We ran r²SCAN with semicore states on an O atom (bonded to 1 Ga and 3 Zn at 1.85 to 2.11 Å) in amorphous Ga-Zn oxide (Ga:Zn = 1:1) (defect-free, quenched sample 6) (remark: such values missed their lab check; a learned potential made the glass) and found that its ¹⁷O C_Q is 3.03 MHz.
When an O atom (bonded to 3 In and 1 Ga at 2.03 to 2.31 Å) in amorphous In-Ga oxide (In:Ga = 2:1) (defect-free, quenched sample 6) is calculated with LAK on r²SCAN geometries (remark: such values missed their lab check; a learned potential made the glass), the ¹⁷O C_Q is 2.07 MHz.
We ran LAK on r²SCAN geometries on an O atom (bonded to 3 Ga; 2.50 Å from the defect) at interstitial H (charge +1; as a hydroxyl; nearest metals Ga at 2.4 Å, Ga at 2.4 Å, Ga at 2.4 Å, Ga at 2.5 Å and Ga at 2.9 Å) in amorphous Ga-Zn oxide (Ga:Zn = 5:1) (remark: such values missed their lab check; a learned potential made the glass) and found that its ¹⁷O C_Q is 5.90 MHz.
We ran LAK on r²SCAN geometries on an O atom (neighbours Ga at 1.86 Å (which has 4 O), Ga at 1.94 Å (4 O), Zn at 2.07 Å (5 O), In at 2.35 Å (6 O); 3.4 Å from the defect) at an O vacancy holding one H (charge -1; as H on metal; the missing O was bonded to 1 In and 2 Ga; nearest metals In at 1.8 Å, Ga at 1.8 Å, Ga at 2.4 Å, Ga at 3.2 Å and Ga at 3.3 Å) in amorphous In-Ga-Zn-O (In:Ga:Zn = 1:4:1) (remark: such values missed their lab check; a learned potential made the glass; metals trap two of the electrons, and in HSE06 such forms are almost never as stable as charge +1) and found that its ¹⁷O C_Q is 2.82 MHz and its EFG asymmetry parameter η is 0.43.
We ran r2SCAN on an O atom (bonded to 1 In and 2 Zn; 2.66 Å from the defect) at interstitial H (charge -1; as H on metal; nearest metals Zn at 1.7 Å, In at 1.9 Å, Zn at 2.2 Å, Zn at 3.3 Å and In at 3.5 Å) in amorphous In-Ga-Zn-O (In:Ga:Zn = 5:1:6) (remark: such values missed their lab check; a learned potential made the glass; usually not the lowest form at this charge) and found that its ¹⁷O C_Q is 3.02 MHz and its EFG asymmetry parameter η is 0.24.
When an O atom (bonded to 4 Zn; 2.71 Å from the defect) at an O vacancy (charge 0; the missing O was bonded to 1 Ga and 3 Zn; nearest metals Ga at 1.6 Å, Zn at 1.7 Å, Zn at 2.6 Å, Zn at 2.8 Å and Ga at 3.2 Å) in amorphous Ga-Zn oxide (Ga:Zn = 1:5) is calculated with LAK on r²SCAN geometries (remark: such values missed their lab check; a learned potential made the glass; the sign means little, as η is near 1), the ¹⁷O C_Q is 2.85 MHz.
We ran r2SCAN on an O atom (bonded to 2 In and 2 Zn; 3.13 Å from the defect) at an O vacancy holding one H (charge +1; as H on metal; the missing O was bonded to 3 In; nearest metals In at 1.7 Å, In at 2.0 Å, In at 3.3 Å, Zn at 3.5 Å and In at 3.6 Å) in a-InZnO (In:Zn = 2:1) (remark: such values missed their lab check; a learned potential made the glass; includes a lasting rearrangement of the glass) and found that its ¹⁷O C_Q is -2.35 MHz and its EFG asymmetry parameter η is 0.23.
We ran LAK on r²SCAN geometries on an O atom (bonded to 2 In and 2 Ga; to 2 In and 1 Ga without the defect; 3.27 Å from the defect) at interstitial H (charge -1; as H on metal; nearest metals Ga at 1.7 Å, In at 1.9 Å, Ga at 3.0 Å, Ga at 3.3 Å and In at 3.3 Å) in a-InGaO (In:Ga = 1:2) (remark: such values missed their lab check; a learned potential made the glass; usually not the lowest form at this charge) and found that its ¹⁷O C_Q is 2.87 MHz.